Simulation summary

HISS gives Zr2TiIr2In3 [Amm2] a density of electronic states g(E) within roughly 0.2 eV on either side of the Fermi level of 0.152 states/eV per atom.
HSE06 predicts that an Ag dopant on a Pt site (site 2 of 3) in tetragonal Ca₂Pt₄ZnSi₃ [P4̄m2] (1 in every 16 substituted) has a density of electronic states g(E) within roughly 0.4 eV on either side of the Fermi level of 0.401 states/eV per atom.
MACE-MPA-0 (machine-learned potential) gives orthorhombic NbRu₄CuAl₄ [Amm2] a lowest optical phonon frequency at Γ (imaginary shown as negative) of 82.15 cm^-1.
r2SCAN predicts that a neutral missing Ga atom (4-fold site) in tetragonal La₂Rh₄ZnGa₃ [P4̄m2] (pure-element reservoirs, 30-atom supercell) (remark: doubtful: the cell's symmetry or starting geometry may have kept it from a lower structure) has a formation energy E_f of 2.33 eV.
optB86b-vdW predicts that a (010) slab of monoclinic In₂AlAs₂Sb [Cm] (slab thickness = 10.8 Å) (remark: doubtful: it includes the strain energy of another functional's geometry) has a surface energy of 0.62 J/m^2.
PBEsol predicts that a Ni dopant on a Cu site in orthorhombic Cu₂ZnSiS₄ [Pmn2₁] (1 in every 8 substituted) has a net spin magnetic moment per cell of 1 μ_B and a max. atomic spin moment m_s of 0.617 μ_B.
HSE06 predicts that monoclinic CsHgBrI₂ [P2₁/m] has a formation energy from the elements of -1.10 eV atom⁻¹.
r2SCAN gives a neutral missing Nb atom (site 2 of 5) in monoclinic Nb₁₀Mo [C2/m] (33-site supercell) a mean outward displacement of first-shell atoms from the defect site of -0.041 Å and a greatest distance moved by any host atom of 0.189 Å.